Simulation summary

Crystal, Space group, Case, Theory, Remark, Result
hexagonal Hf2S, P6_3/mmc, -0.8% biaxial strain in the (0001) plane, SevenNet-l3i5 (machine-learned potential), -, volume 19.4 Å³ per atom
orthorhombic ordered Ba0.5Sr0.5CaSn, Pmn2_1, -, PET-OMAD-S (machine-learned potential), without LO-TO splitting, highest phonon wavenumber at q = 0 (without LO–TO splitting) 176 cm-1
In6AlP3Sb4, R3m, at 1 GPa, PET-OMat-S (machine-learned potential), -, volume 30.5 Å³ per atom
monoclinic TaWN2, Cm, +1.6% biaxial strain in the (001) plane, DFT-r2SCAN, -, computed energy gap 0.00 eV